Calculated properties

Compound & Symmetry & Theory & Formation enthalpy [eV atom⁻¹] \\
\hline
rhombohedral GaAl4As5 & R3m & r2SCAN meta-GGA & -0.59 \\
cubic SrCd3O4 & Pm-3m & HSE06 hybrid DFT & -1.43 \\